DFT results

compound & space group & theory & result \\
\hline
Fe₂CoPt₃ & #10 & PBEsol+DMFT & largest lasting moment of a d shell in the paramagnet 2.708 μB; largest instantaneous moment of a d shell 2.900 μB \\
Ba₅TaN₄F₂ & #38 & DFT (PBEsol) & density of states within about 0.4 eV of the Fermi level 0.252 states/eV per atom \\